{"compound": "CaCo3Ir4O12", "space_group": "Im-3", "method": "PBE+U", "cell volume per atom [Å^3/atom]": 10.9}